Calculated properties

1. a-InGaZnO4 (low density, 4.75 g/cc), Ga atom (bonded to 4 O; 2.96 Å from the defect) at interstitial H (charge -1; as H on metal; nearest metals Zn at 1.6 Å, In at 2.1 Å, Zn at 2.1 Å, Ga at 3.0 Å and In at 3.2 Å): LAK on r²SCAN geometries (remark: such values missed their lab check; a learned potential made the glass; usually not the lowest form at this charge) ⁷¹Ga quadrupolar coupling constant C_Q -15.7 MHz
2. amorphous InGaZnO_x (In/Ga/Zn molar ratio 1/4/1), Ga atom (bonded to 5 O; to 6 O without the defect; 2.25 Å from the defect) at an O vacancy (charge 0; the missing O was bonded to 3 Ga; nearest metals Ga at 1.5 Å, Ga at 1.7 Å, Ga at 2.3 Å, Ga at 3.1 Å and Zn at 3.1 Å): LAK on r²SCAN geometries (remark: such values missed their lab check; a learned potential made the glass) ⁷¹Ga quadrupolar coupling constant C_Q -26.2 MHz
3. amorphous In-Ga-Zn oxide (In:Ga:Zn = 1:2:1), Ga atom (bonded to 4 O at 1.82 to 1.89 Å), defect-free, quenched sample 3: r²SCAN with semicore states (remark: such values missed their lab check; a learned potential made the glass) ⁷¹Ga quadrupolar coupling constant C_Q 39.7 MHz
4. amorphous InGaZnO_x (In/Ga/Zn molar ratio 2/1/2), Ga atom (bonded to 4 O; to 5 O without the defect; 2.37 Å from the defect) at an O vacancy holding two H (charge +2; as one H on metal and a hydroxyl; the missing O was bonded to 2 In, 1 Ga and 1 Zn; nearest metals Zn at 1.9 Å, In at 2.2 Å, Ga at 2.4 Å, In at 2.6 Å and Zn at 3.2 Å): HSE06 on r²SCAN geometries (remark: such values missed their lab check; a learned potential made the glass) ⁷¹Ga quadrupolar coupling constant C_Q -25.9 MHz